DFT results

HfZrO₄ (HZO) in I4₁/a, #88 ((001) plane strained biaxially by +0.5%) was studied in DFT-PBEsol, where its (001) out-of-plane strain equals -0.202 %.
Within DFT-r2SCAN, Ag6 Ca1 Ge2 in P4/mmm, #123 ((001) plane strained biaxially by +1%) is found to have a (001) out-of-plane strain of -1.139 %.
Within DFT-r2SCAN, Mn1 Pd4 Ti3 in P4/mmm, #123 ((001) plane strained biaxially by -1.6%) is found to have a (001) out-of-plane strain of 2.395 %.
Within r2SCAN+rVV10, Ga1 Ni5 Se2 in I4/mmm, #139 ((001) plane strained biaxially by -3%) is found to have a (001) out-of-plane strain of 3.057 %.
Within DFT-PBEsol, Cu1 Mn1 Zn6 in P4/mmm, #123 ((001) plane strained biaxially by +1%) is found to have a (001) out-of-plane strain of -1.382 %.
Within DFT-PBEsol, Al2 Mn1 V1 in P4/mmm, #123 ((001) plane strained biaxially by +1.5%) is found to have a (001) out-of-plane strain of -2.638 %.
Within DFT-r2SCAN, Ni1 P2 Si1 in P-4m2, #115 ((001) plane strained biaxially by -1%) is found to have a (001) out-of-plane strain of 0.979 %.
Nb5Ru in P4/mmm (-1% biaxial strain in the (001) plane) was studied in DFT-r2SCAN, where its (001) out-of-plane strain equals 0.900 %.
Within DFT-r2SCAN, Ge1 O4 Si1 in P-42₁m, #113 ((001) plane strained biaxially by +1.6%) is found to have a (001) out-of-plane strain of -0.840 %.
Ni8CuRhAl10 in I4/mmm (+3% biaxial strain in the (001) plane) was studied in DFT-r2SCAN, where its (001) out-of-plane strain equals -3.583 %.
Fe1 Ni1 Pt6 in P4/mmm, #123 ((001) plane strained biaxially by +2%) was studied in DFT-PBEsol, where its (001) out-of-plane strain equals -2.365 %.
Within DFT-r2SCAN, Y2Ni4AlSi3 in P-4m2 (+0.8% biaxial strain in the (001) plane) is found to have a (001) out-of-plane strain of -0.834 %.